Task: estimate the r2SCAN result for the (100) surface of Rb2BaSn2Se4 (C2/m) (8.1 Å film).
Answer: IP 4.94 eV

Q: What does HSEsol give for an In-on-Bi substitution in Sr<sub>3</sub>Pd<sub>4</sub>Bi<sub>2</sub>Sb<sub>2</sub> (P-3m1, #164) (substitution level 1/8)?
A: The DOS near E<sub>F</sub> (about ±0.4 eV) is 0.257 states/eV per atom.

Q: What does r2SCAN+SOC give for the (001) facet of Nb<sub>10</sub>Mo (C2/m, #12) (18.5 Å thin film) (remark: doubtful: it includes the strain energy of another functional's geometry)?
A: The surface energy σ is 2.53 J/m2.

Q: What does HSE06 give for the (010) surface of KNa2P (Pmmn) (16.0 Å film)?
A: The EA is 1.97 eV.